r2SCAN+rVV10 run on K3ScH5F (P1) (remark: doubtful) finished: reciprocal of the direction-averaged inverse hole effective mass = 2.045 m_0
DFT-PBEsol run on trigonal Al1 Mn2 O6 (P-31m, #162) finished: mean atomic volume = 8.9 Å^3/atom
r2SCAN+SOC run on monoclinic Mo1 Ta3 W3 (Cm, #8), Re replacing W (site 1 of 3), 1 out of 12 (remark: doubtful: it includes the strain energy of another functional's geometry) finished: substitution energy E_sub = -0.47 eV
WC run on tetragonal HZO (I41/amd, #141) finished: calculated width of the largest electronic gap close to EF = 3.396 eV, calculated occupied-unoccupied gap = 3.396 eV
DFT (r2SCAN) run on NbRh (Pmma), Cd substituting for Rh (site 2 of 2), 16.7% Cd finished: average DOS within approximately ±0.4 eV of the Fermi level = 0.756 states/eV per atom
DFT (LDA) run on monoclinic Al7 As4 In1 P4 (Pm, #6), Si replacing P (site 2 of 4), 1 out of 16 finished: calculated width of the largest electronic gap close to EF = 1.434 eV, calculated occupied-unoccupied gap = 0.000 eV
r2SCAN+SOC run on Ba2PdSn6 (P-3m1) finished: formation enthalpy = -0.56 eV/atom
hybrid DFT (HSE06) run on tetragonal Br6 Cs2 Fe1 Na1 (I4/mmm, #139), neutral He at an interstitial site, 30-atom host supercell (remark: not the ground state) finished: calculated width of the largest electronic gap close to EF = 2.305 eV, calculated occupied-unoccupied gap = 2.305 eV, net magnetic moment of the simulation cell (spin only) = 15 μB, maximum spin magnetic moment on a single atom = 4.120 μB
DFT-PBEsol run on orthorhombic Ag13 In3 (Amm2, #38), Sn replacing In (next to 11 Ag and 1 In), 1 out of 6 finished: average DOS within approximately ±0.4 eV of the Fermi level = 0.265 states/eV per atom
DFT (r2SCAN) run on tetragonal Au1 Ba1 Ni1 P1(100) (P4/nmm, #129), 7.7-Å-thick slab finished: average distance from each atom to its closest neighbor = 2.571 Å, slab thickness between the outermost nuclei = 6.059 Å, min. internuclear distance = 2.146 Å
DFT-PBEsol run on Sc4AuSe3 (P2/c), (010) surface, 7.7 Å film finished: electron work function = 3.55 eV
SevenNet-0+D3(BJ) (machine-learned potential) run on InGa3Te3Se (P3m1), As substituting for Se, 1 in 4 finished: substitution energy E_sub = 1.20 eV